Computed values

CsGdZnO₃ (#63)
functional: HSE06, on the structure from r2SCAN
high-frequency dielectric constant ε∞: 3.32

HfMoO₄ (#13)
functional: HSE06, on the structure from r2SCAN
high-frequency dielectric constant ε∞: 5.22

CuMoO₄-III
functional: HSE06, on the structure from r2SCAN
high-frequency dielectric constant ε∞: 5.27

LuMoO4 (P-1)
functional: r2SCANh
high-frequency dielectric constant ε∞: 5.01
minimum optical phonon frequency at q = 0: 112 cm-1
top of the phonon spectrum at Γ with the LO–TO correction applied: 872 cm-1

Ba₃Lu₂O₆ (#139)
functional: r2SCANh
high-frequency dielectric constant ε∞: 3.74
minimum optical phonon frequency at q = 0: 54 cm-1
top of the phonon spectrum at Γ with the LO–TO correction applied: 656 cm-1

Al₂SbAs (#115)
functional: HSEsol
high-frequency dielectric constant ε∞: 9.25
minimum optical phonon frequency at q = 0: 83 cm-1
top of the phonon spectrum at Γ with the LO–TO correction applied: 372 cm-1

Li₃Nb₇O₁₉ (#176)
functional: r2SCANh
high-frequency dielectric constant ε∞: 5.39
minimum optical phonon frequency at q = 0: -219 cm-1
top of the phonon spectrum at Γ with the LO–TO correction applied: 995 cm-1

PbTi₂O₆ (#162)
functional: B3LYP
high-frequency dielectric constant ε∞: 6.13
minimum optical phonon frequency at q = 0: -37 cm-1
top of the phonon spectrum at Γ with the LO–TO correction applied: 723 cm-1